Task: estimate the DFT (r2SCAN) result for KCaScF6 (space group P-6).
Answer: total (electronic + ionic) dielectric constant 11.9

Q: What does PBEsol+DMFT give for V$_3$Ta$_2$MoC$_6$ (space group #99)?
A: The long-time d-shell moment in the paramagnet (maximum over sites) is 0.181 μB, the max. instantaneous d moment is 1.777 μB and the quasiparticle mass enhancement is 1.189.